reaction Ru(C6H6)(chd)* → Ru(C6H6)* + chd* on Al-terminated RuAl(100) precovered with 22.3 Ru per nm², 1.61 nm² cell, chd: 1,3-cyclohexadiene; r2SCAN+rVV10//rev-vdW-DF2 (remark: the same calculation in rev-vdW-DF2 missed its lab check on clean surfaces' barriers; the search may have missed a lower arrangement of the layer; no saddle, and the path may rise further); maximum energy along the proposed reaction path, relative to the gas-phase reactant: -5.20 eV